Simulation summary

Formula	Symmetry	System	Functional	Remark	Calculated HOMO-LUMO gap [eV]
Sn2Ge5Si	P3m1	-	r2SCAN meta-GGA	-	0.000
Ti2Sn2S5Se3	Cm	neutral S vacancy (site 3 of 4), 24-atom cell	HSE06 hybrid DFT	-	0.000
Nb3Al2C	P4132, no. 213	substitutional gallium on the aluminum site, on 1 of 8 sublattice sites	r2SCAN meta-GGA	-	0.000
L12 Pd3Sn	Pm-3m, no. 221	substitutional nickel on the palladium site, 4.17% Ni-doped	r²SCANh	-	0.000
Ta3Nb5P8	Amm2, no. 38	substitutional tungsten on the niobium site (site 3 of 4), on 1 of 10 sublattice sites	HSE06 hybrid DFT	doubtful: the cell isn't fully relaxed	0.000
HfSn2PtS8	P3m1	Br substituting for S (site 6 of 8), 1 in 24	DFT-LDA	-	0.000
wurtzite InAs	P63mc	Si substituting for As, 6.25% Si	DFT (PBEsol)	-	0.000
Cu2ZnSnSe4	I-42m	Ir substituting for Cu, 1 in 8	r2SCAN meta-GGA	doubtful: the moment doesn't fit the electron count, so bands are partly filled on this k-mesh	0.000